Calculated properties

compound & case & method & remark & result \\
\hline
hydroxylated α-cristobalite SiO$_2$(101) (single silanols, 4.9 OH/nm²) & adsorbed product of the step O-Sb(OEt)2* + Se(SiMe3)2 → O-Sb(OEt)(Se(SiMe3))* + SiMe3(OEt) (earlier: Sb(OEt)3 binds at O-H and loses OEt as EtOH), adsorbate coverage of 0.61 per nm² & r2SCAN on r2SCAN+rVV10 geometries & the product may have lower forms & adsorption-induced vacuum level shift ΔE$_{vac}$ (relative to the surface without adsorbate) -0.45 eV \\
layered hexagonal (held flat) AlN with In on 12.5% of the cation sites and Gd on 12.5% of the cation sites & stress-free, one quasi-random Al36In6Gd6N48 cell & r2SCAN+rVV10 & - & effective coordination number (ECN) of N 3.9; average bond length of N 1.989 angstrom \\
bixbyite Dy$_2$O$_3$ & cobalt substituting for dysprosium, at the 8a Wyckoff position with 6 O nearest neighbours, average distance 2.28 Å & DD-RSH-CAM & this method missed its lab check on levels & zero-phonon transition energy for electron capture by the q = 0 defect 3.62 eV; E$_{rel}$ (e⁻ capture at q = 0) 1.39 eV; average phonon energy ⟨ħω⟩ for electron trapping at a defect of charge 0 65 meV; lower bound to the Huang-Rhys S factor for electron capture at a centre in charge state 0 21.5; classical barrier height E$_b$ for radiationless electron capture at defect charge 0 0.90 eV; luminescence peak if a centre of charge 0 captures an electron radiatively 2.24 eV \\
the transition state in the aqueous cleavage of the Si-Si bond of Si(SiH3)F2-SiH3 (a cluster model of silicon) by water & no further explicit waters, etchant at 1 mol/L, direct path with no adduct; at this point: Si-O forms, Si-Si breaks and H transfer & B3LYP-D4/C-PCM & - & distance between the central Si and the leaving Si 3.141 angstrom; imaginary frequency magnitude 441 cm⁻¹; bond-forming Si–O distance 1.752 angstrom; entering group–reaction centre–leaving group angle 72 degrees \\
adsorbed indium cluster of 5 atoms on single-layer MoSe$_2$ & most stable configuration found, no reaction with the surface & DFT (PBEsol) & the same calculation in r2SCAN+rVV10 missed its lab check; a larger cell may hold a lower, longer shape & per-atom dissociation energy of the supported cluster into isolated adatoms 0.62 eV; ΔE for detaching one adatom to infinite separation on the surface 0.68 eV; binding energy per atom relative to free atoms (positive = bound) 1.83 eV; energy cost of dividing into two surface-bound clusters with 3 and 2 atoms 1.62 eV \\
m-ZrO$_2$ & vacancy-titanium pair (V$_{\mathrm{O}}$–Ti$_{\mathrm{Zr}}$), charge -1, spin 1/2, on the O site with 3 Zr at a mean 2.09 Å, about C1 symmetry, nucleus: Ti with 6 O at 2.04 to 2.40 Å, part of the defect and with the most spin & PBEsol on HSE06 geometries & - & net unpaired spin inside the atomic Voronoi polyhedron 0.845 electrons \\
gaseous Cu(nacnac)(C2H4) & name: (N,N'-dimethyl-2,4-pentanediiminato)(ethylene)copper & G0W0@ωB97X-D3(BJ)//ωB97X-D3(BJ) & not checked against measurements & binding energy of occupied level 1 counted down from the HOMO, degenerate levels counted once 6.7 eV; binding energy of occupied level 2 counted down from the HOMO, degenerate levels counted once 7.9 eV; binding energy of occupied level 3 counted down from the HOMO, degenerate levels counted once 8.9 eV; binding energy of occupied level 4 counted down from the HOMO, degenerate levels counted once 8.9 eV; binding energy of occupied level 5 counted down from the HOMO, degenerate levels counted once 9.1 eV; binding energy of occupied level 6 counted down from the HOMO, degenerate levels counted once 9.4 eV \\
hydrogenated amorphous silicon carbonitride (SiCN:H) with 21% H (modelled as Si46N32C26H28) & reaction Si-C + H2 → Si-H + H-C of one molecule with one Si-C bond, mean over 3 typical bonds & PBE0-D3(BJ) on r2SCAN+rVV10 geometries & the same calculation in r2SCAN+rVV10 missed its lab check on reaction energies; the glass is a bond-switching model; this glass's gap and easiest reactions may be those of defects & energy of reaction from the separated gas molecule and glass, negative when energetically favored 1.44 eV \\